First-principles data

We ran r²SCAN and r²SCAN+rVV10 on Sr2Bi2Te5 in No. 164 and found that its highest polar longitudinal frequency is 174 cm-1.